Calculated properties

1. ordered W0.5Mo0.5S2, sheet, +0.75% equibiaxial in-plane strain: RPBE conduction band minimum below the vacuum level 4.05 eV
2. Hf3S4Se2, sheet, +0.75% biaxial strain in its plane: DFT-r2SCAN (remark: doubtful) conduction band minimum below the vacuum level 4.90 eV
3. BN (boron nitride), sheet: DFT-PBE conduction band minimum below the vacuum level 1.18 eV
4. GeSb2Te4 (GST124), sheet: rev-vdW-DF2 (remark: doubtful) conduction band minimum below the vacuum level 4.36 eV
5. VReSe4, sheet: DFT-r2SCAN conduction band minimum below the vacuum level 4.29 eV
6. BrINbO, sheet, -0.75% equibiaxial in-plane strain: DFT-PBEsol conduction band minimum below the vacuum level 4.84 eV
7. MnPS3 (manganese phosphorus trisulfide), sheet, constrained to the MnPSe3 lattice: DFT-PBEsol conduction band minimum below the vacuum level 5.29 eV
8. Mo2S3Se, sheet, -1.5% uniaxial strain along a shortest lattice vector: SCAN (remark: doubtful) conduction band minimum below the vacuum level 4.05 eV
9. ZrTiSnS6, sheet, on the lattice of ZrTiSnSe6: DFT-PBE conduction band minimum below the vacuum level 5.63 eV
10. HfTiSe4, sheet, +4% uniaxial strain along a shortest lattice vector: DFT-r2SCAN conduction band minimum below the vacuum level 5.40 eV
11. Br6GeMg2, sheet: PW91 conduction band minimum below the vacuum level 3.49 eV
12. Sb4SeTe5, sheet, +2% biaxial strain in its plane: DFT-PBE conduction band minimum below the vacuum level 4.72 eV
13. SnO (tin monoxide), sheet, -1.6% equibiaxial in-plane strain: DFT-PBEsol conduction band minimum below the vacuum level 3.09 eV
14. ClGePSn, sheet, +0.75% equibiaxial in-plane strain: LAK conduction band minimum below the vacuum level 4.17 eV
15. PbO, sheet: HSE06@PBE conduction band minimum below the vacuum level 2.18 eV
16. MoS3SeW, sheet: DFT-HSE06 (remark: doubtful) conduction band minimum below the vacuum level 3.51 eV